Calculated properties

crystal & space group & system & functional & remark & energy of substitution [eV] \\
\hline
trigonal Ge$_2$Si$_5$Sn$_5$ & No. 156 & Si-site P (site 5 of 5), 1 in 15 & r2SCAN+SOC & doubtful: it includes the strain energy of another functional's geometry & 0.45 \\